| Crystal | Symmetry | System | Functional | Remark | Result |
|---|---|---|---|---|---|
| Zr4NbAu3 | P4/mmm | W substituting for Nb, 1 in 4 | r2SCAN+SOC | - | average DOS within approximately ±0.4 eV of the Fermi level 1.047 states/eV per atom |
| tetragonal PdLiH(1 1 0) | P4/mmm | d_slab = 21.4 Å | DFT-r2SCAN | - | surface formation energy 0.96 J/m2 |
| trigonal Al3Cu8Ru | P3m1 | - | MACE-MPA-0 (machine-learned potential) | - | shear modulus (VRH average) 38.34 GPa; E_Hill 105.5 GPa; C11 249.9 GPa; C12 103.2 GPa; C13 72.95 GPa; C33 273.8 GPa |
| Na2CdGeO4 | I-4 | - | DFT (LDA) | - | directional harmonic mean hole mass ⟨1/mh*⟩⁻¹ 2.787 mₑ |
| super-Cmcm InSb | - | Zr atom occupying an In lattice site (ZrIn) (site 2 of 2), 1 in every 12 substituted | DFT (LDA) | doubtful: it includes the strain energy of another functional's geometry | substitution energy -0.82 eV |
| Ca3CuRhO6 | C2/c | neutral O interstitial, 44-atom cell, from the pure elements | DFT-PBEsol | - | defect formation enthalpy ΔHf 0.92 eV |
| D022 Pt3V(1 0 0) | - | d_slab = 7.7 Å | vdW-DF-cx | - | average DOS within approximately ±0.2 eV of the Fermi level 1.095 states/eV per atom; degree of spin polarisation around EF 17.23 %; largest atomic spin magnetic moment 1.125 Bohr magnetons |
| cubic TlHg(1 1 0) | Pm-3m | d_slab = 10.6 Å | LDA (VWN) | doubtful: it includes the strain energy of another functional's geometry | surface formation energy 0.39 J/m2 |